crystal  space group  theory  remark  E_f [eV per atom]  experiment
BaTiNiAs2  I-4m2  HSE06  doubtful: it includes the strain energy of another functional's geometry  -1.06  -
BaSr3H6Br2  No. 8  r²SCAN  -  -1.17  -
strontium molybdate (SrMoO4)  No. 141  r²SCAN  -  -2.73  SrMoO4 (I41/a): formation enthalpy -370 kcal/mol (298 K)
intermetallic Nb6ReAl  No. 200  PET-MAD-S 1.6 (machine-learned potential)  -  -0.18  -
Ga3AlBAs5  No. 44  PET-MAD-S 1.6 (machine-learned potential)  -  -0.29  -
Na2Cu2SSe  No. 38  MACE-MPA-0+D3(BJ) (machine-learned potential)  -  -0.57  -
AlPbO3  P-31m  LAK  doubtful: it includes the strain energy of another functional's geometry  -2.09  -
intermetallic RuCu4Al3  No. 156  MACE-MPA-0 (machine-learned potential)  -  -0.04  -
Mg5SeTe4  No. 119  MACE-MPA-0 (machine-learned potential)  -  -0.96  -
intermetallic W10CuAg  No. 71  r2SCAN+SOC  -  0.40  -
Hf2WC3 (hafnium tungsten carbide)  No. 164  r²SCAN  -  -0.76  -
BaLa2Ir  R3m  HSE06  -  -0.50  -
stannite Cu2HgGeTe4  I-42m  HSE06  -  -0.23  -
WCrSi2C4  No. 156  SevenNet-0 (machine-learned potential)  -  0.08  -
RbMgSb (rubidium magnesium antimonide)  No. 129  LDA  -  -0.63  -
InGa5N6  P3m1  r²SCAN  -  -0.51  -
intermetallic HfScZn2  No. 225  r²SCAN  -  -0.29  -
CsKSb2O4  No. 5  SevenNet-l3i5+D3(BJ) (machine-learned potential)  doubtful: it relaxed to a cell whose proportions differ from the given one's by over 8%  -1.57  -
intermetallic Ag4SnBi  No. 216  HSE06  -  0.07  -
CuSiS3  C2/m  rev-vdW-DF2  doubtful: it includes the strain energy of another functional's geometry  -0.51  -
intermetallic Hf4Au4InGa3  No. 215  HSE06  -  -0.53  -
ZnHfF6  R-3  r²SCAN  doubtful: two programs disagree under PBEsol  -3.51  -
CaMnRhP2 (calcium manganese rhodium phosphide)  No. 119  LDA  -  -1.00  -
AlB2-type ScZn2  -  optB88-vdW  doubtful: it includes the strain energy of another functional's geometry  -0.41  -